DFT results

Compound	Symmetry	Theory	Heat of formation [eV per atom]
orthorhombic Hf3W	Immm, no. 71	RPA@r2SCAN	0.13